Simulation summary

compound; system; method; remark; result
H2O2-mediated In–O bond scission in the In2O3 model cluster In(OH)2(H2O)-OIn(OH)2(H2O) in water without cleavage of the etchant's O–O bond; 3 addl. explicit H2O, 1 M etchant, alt. path (not lowest found), ligand association at the metal first; r2SCAN-D4/SMD//B3LYP-D4; "this method missed its lab check; the metal has fewer neighbors than in many solids, so may react far more easily than its film; the metal may hold too few waters; ωB97M-V's barriers on metals are below measured ones; forms with a further bridge, which can be much lower, were left out"; activation free energy at 25 °C (largest rise from the reactants or any earlier minimum) 37.9 kJ/mol
a-InZnO (In:Zn = 1:2); "Zn atom (bonded to 3 O; 3.20 Å from the defect) at an O vacancy holding one H (charge -1; as H on metal; the missing O was bonded to 1 In and 3 Zn; nearest metals Zn at 1.9 Å, Zn at 2.1 Å, In at 2.3 Å, Zn at 2.4 Å and Zn at 2.8 Å)"; LAK on r2SCAN geometries; "such values missed their lab check; a learned potential made the glass; it may ionize in a larger cell; metals trap two of the electrons, and in HSE06 such forms are almost never as stable as charge +1"; zinc-67 quadrupolar coupling C_Q 53.0 MHz
ZnO; N_O-Na_Zn complex, charge -1, C3v symmetry, atom: the defect's N, with 3 Zn and 1 Na as neighbours; r2SCAN meta-GGA; -; "highest local vibrational mode (LVM) frequency with only this atom allowed to move 586 cm⁻¹; second-highest vibrational wavenumber from the single-atom partial Hessian (all other atoms frozen) 585 cm⁻¹; Einstein wavenumber along the softest principal axis (all other atoms fixed) 384 cm⁻¹"
a-InZnO (In:Zn = 1:3); "Zn atom (bonded to 4 O; 3.30 Å from the defect) at interstitial H (charge -1; as a hydroxyl; nearest metals Zn at 2.4 Å, Zn at 2.9 Å, In at 2.9 Å, Zn at 2.9 Å and In at 3.0 Å)"; HSE06 on r2SCAN geometries; "such values missed their lab check; a learned potential made the glass; it may ionize in a larger cell; metals trap two of the electrons, and in HSE06 such forms are almost never as stable as charge +1; includes a lasting rearrangement of the glass"; zinc-67 quadrupolar coupling C_Q 37.1 MHz